DFT results

Formula; Case; Functional; Remark; Result
Ge:Pb (Fd-3m, [Pb] = 3.4×10²⁰ cm⁻³, 0.781% of Ge sites); periodic arrangement of neutral dopant atoms, undoped bulk r2SCAN cell dimensions, without spin-orbit coupling, E_CBM evaluated at L; DFT (r2SCAN); not checked against measurements; "energy of the zone-centre electron valley measured from the conduction-band edge, without doping -0.062 eV; doping shift ΔEΓ − ΔEc of the CB valley at Γ relative to the band edge 0.003 eV; Ec(0.81 ΓX) − E_CBM in the undoped host 0.346 eV; doping-induced shift of the conduction band valley at 0.81 of the way from Γ to X relative to the band edge -0.002 eV"
crystalline GaAlAs2 (P-4m2) with 3.4×10²⁰ cm⁻³ of Te impurities at 1.56% As-site occupancy; neutral dopants arranged periodically in an ordered alloy, fixed undoped r2SCAN cell, without spin-orbit interaction; TASK on r2SCAN geometries; not checked against measurements; "energy of the zone-centre electron valley measured from the conduction-band edge, without doping 0.161 eV; doping shift ΔEΓ − ΔEc of the CB valley at Γ relative to the band edge -0.001 eV; energy of the electron valley a fraction 0.94 from Γ toward M, referenced to the CBM, undoped host 0.354 eV; doped-minus-undoped energy of the conduction valley at 0.94 of the way from Γ to M relative to the conduction band edge -0.016 eV"